Crystal, System, Theory, Remark, "Log10 of the rate of crossing the barrier in s⁻¹ (from the gas at 1 Torr, per free site, 100 °C)", "Log10 of the rate of crossing the barrier in s⁻¹ (from the gas at 1 Torr, per free site, 200 °C)", "Log10 of the rate of crossing the barrier in s⁻¹ (from the gas at 1 Torr, per free site, 300 °C)", "Log10 of the rate of crossing the barrier in s⁻¹ (from the gas at 1 Torr, per free site, 400 °C)", "Log10 of the rate constant of crossing the barrier in s⁻¹ (from the adsorbed state, 100 °C)", "Log10 of the rate constant of crossing the barrier in s⁻¹ (from the adsorbed state, 200 °C)"
α-cristobalite SiO₂(101) surface with a single-silanol density of 4.9 nm⁻², "reaction O-Cu(hfac)* + H2 → O-CuH* + Hhfac (co-reactant's ligand exchange; following O-H* + Cu(hfac)2 → O-Cu(hfac)* + Hhfac; the grafted Cu is bonded to one O of the surface), 1.63 nm² cell", transition-state theory on HSE06-D3(BJ)//r2SCAN+rVV10, r2SCAN+rVV10 missed its lab check on barriers; the products lie above the transition state, -8.9, -6.2, -4.5, -3.2, -3.5, -0.4